r²SCAN predicts that CaSnF4 (No. 123) has an average Bader charge of Ca of 1.71 e, an average Bader charge of Sn of 1.67 e and an average Bader charge of F of -0.84 e.

r2SCAN+rVV10 gives Gd3Au3Sb4 (No. 220) an elastic constant C11 of 146 GPa, an elastic constant C12 of 60.7 GPa and an elastic constant C44 of 47.1 GPa.

r²SCAN predicts that Sr6Pt2N (No. 14) has a formation energy per atom of -0.67 eV/atom.

r2SCAN+rVV10 shifted to the HSE06 gap predicts that Ag(AsF6)2 (No. 2) has a long-wavelength limit of the optical refractive index n∞ of 1.54, a clamped-ion dielectric permittivity ε(∞) of 2.36, a n(589 nm) of 1.56, a long-wavelength Δn of 0.104, a birefringence value (Δn) at λ = 589 nm of 0.128 and a V-number of 26.